Computed values

| crystal | space group | case | method | remark | result |
|---|---|---|---|---|---|
| dissociation of adsorbed Mo(CH₃NCH₂) into adsorbed Mo and adsorbed CH₃NCH₂ on the Si-terminated (112) surface of tetragonal MoSi₂ | - | - | RPBE//rev-vdW-DF2 | no saddle was found on the path | energy of the proposed path's top above the adsorbed reactant 1.36 eV |
| the reaction TaCp(CO)4(g) + 2/3 Si3H8(g) → TaSi2(s) + 5/2 C2H4(g) + 4 CO(g) + 1/6 H2(g) | - | - | ωB97M-V with measured sublimation enthalpies and rev-vdW-DF2's formation energy of the solid | this method missed its lab check | reaction enthalpy at 298 K 0.04 eV |
| gaseous MoCl3(OMe) | - | name: trichloro(methoxo)molybdenum | ωB97X-D3(BJ) | - | Hirshfeld charge on the Mo atom 0.69 e; least positive Hirshfeld charge on one Cl atom -0.20 e; most positive Hirshfeld charge on one Cl atom -0.19 e; Hirshfeld charge on the methoxo ligand -0.09 e; Hirshfeld spin population on the Mo atom 1.55; lowest Hirshfeld spin population on one Cl atom 0.10 |
| α-cristobalite SiO₂(101) slab with single (Q3) silanols at a coverage of 4.9 nm⁻² | - | C atom (bonded to 3 H and O; one of 3 alike) of intact adsorbed Al(OMe)3, adsorption density 0.61 nm⁻² | r2SCAN+rVV10 | - | bond length C-H 1.09 Å; bond length C-O 1.42 Å; height above the adsorbate-free surface's top heavy atom 2.4 Å |
| hexagonal SiC | P6₃mc | substitutional As on the Si site at the (3,1) single Shockley stacking fault on the (0001) plane, 4H polytype, Zhdanov symbol read towards the Si-terminated face, charge state q = +1 | r2SCAN (VASP) | not checked against measurements; uncertain by about 0.005 eV from the potential step across the fault | segregation energy (on the site nearest the fault plane, negative if bound, from the bulk's hexagonal site, from the side of the polar fault on which the guest's energy is lower) 0.026 eV; segregation energy (on the lowest site near the fault, negative if bound, from the bulk's hexagonal site, from the side of the polar fault on which the guest's energy is lower) 0.000 eV |
| amorphous In-Ga-Zn oxide (In:Ga:Zn = 5:1:3) | - | O atom (bonded to 3 In at 2.11 to 2.21 Å), defect-free, quenched sample 1 | r2SCAN | such values missed their lab check; a learned potential made the glass | quadrupole coupling C_Q of ¹⁷O -3.51 MHz; field-gradient asymmetry η 0.83 |
| monolayer GeS in the SnS structure | - | biaxial strain ε = +4%, uniform polarization switching, fixed cell | PBEsol | not checked against measurements | switching barrier 143.65 meV per 4-atom cell |
| C36 NbZn₂ | P6₃/mmc | - | rev-vdW-DF2 | not checked against measurements | formation energy -0.16 eV/atom |
| m-HfO₂ | - | C_O–N_O center, charge +3, at a 3-fold site of O, C1 symmetry, local vibrational mode: the only one, mainly a stretch of N-C | RPBE at r2SCAN's lattice | its lab check passed, but had no case like this | harmonic wavenumber 2002 cm-1 |
| N on O's site in amorphous In-Ga-Zn oxide (In:Ga:Zn = 2:1:2) | - | at an O site originally bonded to Ga at 1.80 Å, Zn at 1.96 Å, In at 2.10 Å | HISS | a learned potential made the glass; not checked against measurements, and a related check on crystals missed; a single hole may be bound too weakly; one site in one model | effective correlation energy U 1.09 eV |
| hydrogenated amorphous silicon nitride (SiN:H) with 20% H (modelled as Si44N62H26) | - | reaction Si-H + HF → Si-F + H2 of one molecule with one Si-H bond, at one 1.48 Å bond picked for a low transition state, with the attacked Si bonded to H at 1.48, N at 1.69, N at 1.72 and N at 1.78 Å, and the leaving H to 1 Si | transition-state theory on r2SCAN+rVV10 | not checked against measurements; the glass is a bond-switching model; other bonds change too; no tunnelling or back reaction | log10 of the prefactor in s⁻¹ (including the zero-point term, 25 °C) 12.9; log10 of the rate constant in s⁻¹ (once the molecule is beside the bond, 400 °C) 2.9; log10 of the rate per bond in s⁻¹ (in equilibrium with the gas at 1 bar, 400 °C) 2.2; log10 of the prefactor in s⁻¹ (including the zero-point term, 400 °C) 12.4; log10 of the rate constant in s⁻¹ (once the molecule is beside the bond, 900 °C) 6.9; log10 of the rate per bond in s⁻¹ (in equilibrium with the gas at 1 bar, 900 °C) 3.7 |
| chlorine-covered germanium (111) surface | - | reaction H2(g) + Cl* → H* + HCl(g) (exchange with a surface group; the two bonds swap partners) at a surface Ge atom, 1.25 nm² surface cell | HSE06-D3(BJ)//r2SCAN+rVV10 with a CCSD(T) cluster correction | not checked against measurements | adsorption energy before reaction (negative if bound) -0.04 eV; reaction energy (from the separated reactants to the separated products) 0.47 eV; reaction energy (from the separated reactants to the adsorbed products, before desorption) 0.26 eV; desorption energy of the gaseous product 0.21 eV |
| surface decomposition of CH₃CH₂CH₃* to CH₃CH₂CH₂* + H* on the Si termination of tetragonal-phase WSi₂(112) | - | - | rev-vdW-DF2 | this method missed its lab check | activation barrier from the adsorbed reactant 1.41 eV; energy of the transition state relative to the gas-phase reactant 1.08 eV |
| HfO₂ in the tetragonal P42/nmc structure with Mg replacing 3.12% of the cations, charge-balanced by vacancies on 1.56% of the O sites | - | εxx = εyy = +1% referred to the polar phase's (001) plane, this phase's own lowest-energy orientation, one SQS realization, Hf₃₁MgO₆₃ | r2SCAN+rVV10 | the tetragonal cell is distorted, and is tetragonal only on average | density 10.131 g/cm³; effective polar phonon frequency 252 cm-1 |
| (Sc, P) co-doped rutile TiO₂ with 1 Sc and 1 P on Ti sites in 8 formula units | - | lowest-energy config. found, zero-stress cell, s.g. Cm, ideal-rutile axes a ≤ b, monodomain, const. strain, 0 K | r2SCAN+rVV10 with PBEsol's Born charges and ε∞ | this method missed its lab check; the cell is polar, so this may be a frozen ferroelectric's response; undoped rutile TiO2 comes out much too soft | lowest principal static permittivity 72.4; middle principal static permittivity 86.3; highest principal static permittivity 126 |
| reaction Mo(CH2CCH2)Cp(CO)2* → MoCp(CO)2* + CH2CCH2* on Mo(111) | - | - | harmonic transition-state theory on RPBE//rev-vdW-DF2 | - | log10 of the forward rate constant in s⁻¹ (200 °C) 6.9; log10 of the forward rate constant in s⁻¹ (300 °C) 8.1; log10 of the forward rate constant in s⁻¹ (400 °C) 8.8; log10 of the backward rate constant in s⁻¹ (300 °C, per site at unit coverages) 6.9 |
| Ga,Ta-codoped polar orthorhombic ZrO₂ (Pca2₁) with 3.12% Ga and 3.12% Ta on the cation sites | - | fully relaxed, one Zr₃₀GaTaO₆₄ special quasirandom structure (SQS), single-domain, x_1 along the long axis and x_3 along P, with P referenced to fluorite | HSE06 | not checked against measurements | piezoelectric constant e33 -1.55 C/m²; piezoelectric constant e31 -2.49 C/m²; piezoelectric constant e32 -1.97 C/m²; piezoelectric constant e15 -0.41 C/m²; piezoelectric constant e24 0.69 C/m² |
| atomic H adsorbed on fluorinated bixbyite In2O3(111), with 10.1 F per nm² | - | 0.56/nm² coverage | r2SCAN+rVV10 | a self-trapped state could be lower; the gap nearly closes, so it's sensitive to the cell and method; one of several forms of this termination | nonlocal dispersion term of the adsorption energy -0.04 eV; zero-point energy change on adsorption 0.32 eV; highest harmonic wavenumber of the adsorbate 3285 cm-1 |
| isolated neutral Li–Cr diatomic system | - | lowest-energy state found, with respect to the isolated atoms | scalar-relativistic CCSD(T) | not checked against measurements; less sure, as one determinant describes the pair poorly | interaction energy (1.4 Å apart) 3.815 eV; interaction energy (1.5 Å apart) 2.550 eV; interaction energy (1.6 Å apart) 1.611 eV; interaction energy (1.8 Å apart) 0.346 eV; interaction energy (2 Å apart) -0.394 eV; interaction energy (2.2 Å apart) -0.795 eV |
| adsorbed AlHBr on Al-terminated Al₃Ta(110) | - | - | RPBE//rev-vdW-DF2 | the same calculation in rev-vdW-DF2 missed its lab check | formation energy (against Al(s) and HBr(g)) -1.35 eV |
| Sn-alloyed polar Pca2₁ ZrO₂ with Sn on 6.25% of cation sites | - | zero external stress, single Zr₃₀Sn₂O₆₄ SQS cell, lowest-lying free (unconstrained) switching path found, 32-f.u. cell | HSE06 on r2SCAN+rVV10 geometries | the saddle is unconfirmed | computed band gap (at the transition state) 5.59 eV |
| Ru(chd)(CO)3 adsorbed on Ru(10-15) | - | chd: 1,3-cyclohexadiene | optB88-vdW//rev-vdW-DF2 | the same calculation in rev-vdW-DF2 missed its lab check on binding energies; some starts fell apart, so it may be short-lived | harmonic free energy of adsorption at 10 Pa (200 °C) -2.19 eV; harmonic free energy of adsorption at 10 Pa (300 °C) -1.84 eV; harmonic free energy of adsorption at 10 Pa (400 °C) -1.50 eV |
| gas-phase dissociative electron attachment e⁻ + HfCl2(NMe2)2 → HfCl2(NMe2)⁻ + NMe2 | - | - | PBE0-D3(BJ)//ωB97X-D3(BJ) | not checked against measurements | thermochemical threshold energy at 0 K 3.29 eV |
| a-Ta₂O₅ slab with 4.7 surface OH per nm² | - | reaction O-H* + Ru(EtCp)2 → O-Ru(EtCp)* + EtCpH (Ru(EtCp)2 = bis(ethylcyclopentadienyl)ruthenium) at a full inhibitor layer of ethanol (bound by EtOH + OH* → C2H5O* + H2O; 4.7 per nm²), less one molecule per cell,, A = 1.27 nm², P = 10 Pa | transition-state theory on r2SCAN+rVV10 | not checked against measurements; from a constrained structure, not a true saddle; one patch of a glass that a learned potential made; the slab has a lower form; with estimated vibrations | log10 of the net rate per site in s⁻¹, ignoring competing reactions (150 °C) -13.6; log10 of the net rate per site in s⁻¹, ignoring competing reactions (250 °C) -11.5; log10 of the net rate per site in s⁻¹, ignoring competing reactions (350 °C) -10.0 |